DFT results

compound	symmetry	functional	remark	result
BaCa3Zn	#11	r2SCAN	-	main component Vzz of the EFG tensor at Ba -4.93 ×10²¹ V/m²; ηQ(Ba) 0.81; absolute value of eQV_zz/h at the barium nucleus 28.1 MHz; max. NQR freq. (Ba) 15.5 MHz; main component Vzz of the EFG tensor at Zn -1.05 ×10²¹ V/m²; ηQ(Zn) 0.23
Na2NdSe4Y	#10	r2SCAN+rVV10	4f levels left out	energy above the hull (EAH) 4 meV atom⁻¹; density 4.75 g/cm^3